rhombohedral copper vanadium chloride (Cu₂VCl₆) [R3] | r²SCAN+D3(BJ) | volume 21.0 Å³ per atom